Simulation summary

## monoclinic HfO2 (P2_1/c), B_{Hf}, N↑ − N↓ equivalent to 1 μB at q = 0 and 0 μB at q = -1
r²SCAN results
remark: it has rearranged away from the named sites; the host also self-traps holes; such energies were too low in their lab check
vertical photoionization energy (hole release from charge 0): 1.44 eV